Computed values

- Mo$_{3}$W$_{5}$ (110) (P4/mmm, #123), film thickness 11.1 Å: WC (remark: doubtful) density of states N(E) averaged over approximately E$_{F}$ ± 0.2 eV 0.774 states/eV per atom
- Zr$_{3}$As$_{2}$, thin (001)-oriented layer, ca. 10 Å thick: HSE06 density of states N(E) averaged over approximately E$_{F}$ ± 0.2 eV 0.499 states/eV per atom